| compound | system | method | Bader net charge Q_ads [e] | ΔWF on adsorption [eV] | highest unscaled harmonic adsorbate frequency ω_max [1/cm] |
|---|---|---|---|---|---|
| HCOOH adsorbed on the Ru(0001) surface at an ethylbenzene precoverage of 1.3 nm⁻² | 1.59 nm² cell, PhEt: ethylbenzene | rev-vdW-DF2 | -0.13 | -0.23 | 2972 |